Computed values

Hf4ZrC4 (P-1) by r²SCAN → second-highest principal plasma energy divided by the highest 0.84, solar absorptance of a flat surface 52 %, visible light transmission (VLT) at 10 nm film thickness 31 %, negative of the ratio of the real to the imaginary part of the permittivity at 633 nm 0.00, optical reflectivity at a wavelength of 633 nm 43 %, reflectance difference between polarizations at 633 nm 4 points